DFT results

monoclinic AgRb<sub>2</sub>Cl<sub>7</sub> (C2/m), neutral Cl vacancy defect (next to 2 Cl), 40 atoms per supercell; r²SCAN+rVV10; net spin moment of the cell 1 μB; largest spin moment on one atom 0.451 μB
RbKAuSb (P21/m), Ca substituting for Rb, 1 in 8; SCAN+rVV10 (remark: doubtful); net spin moment of the cell 0.002 μB; largest spin moment on one atom 0.000 μB
cubic SnNi<sub>7</sub> (Fm-3m), Pt substitutional on Ni (next to 12 Ni), 1/28 substitution; DFT-LDA (remark: doubtful); net spin moment of the cell 7.41 μB
triclinic copper(II) niobate (P-1), Fe substitutional on Cu, 1/4 substitution; r²SCAN (remark: not the ground state); net spin moment of the cell 7 μB; largest spin moment on one atom 4.057 μB
ZnTe (F-43m), Hf substituting for Zn, 1 in 16; r²SCAN+rVV10; net spin moment of the cell 2 μB; largest spin moment on one atom 1.000 μB
X1-lutetium monosilicate, W substitutional on Lu (site 2 of 2), 1/8 substitution; r²SCAN+D3(BJ); net spin moment of the cell 3 μB; largest spin moment on one atom 1.680 μB
tetragonal Bi<sub>3</sub>O<sub>4</sub>Br (P4/mmm), Pb substitutional on Bi (8-fold site), 1/12 substitution; GGA-PBEsol; net spin moment of the cell 0.999 μB; largest spin moment on one atom 0.275 μB
monoclinic Zn<sub>3</sub>Cd<sub>2</sub>MgSe<sub>6</sub> (Cm), neutral Zn vacancy defect (site 3 of 3), 36 atoms per supercell; GGA-PBEsol (remark: doubtful: the moment doesn't fit the electron count, so bands are partly filled on this k-mesh); net spin moment of the cell 0.610 μB; largest spin moment on one atom 0.093 μB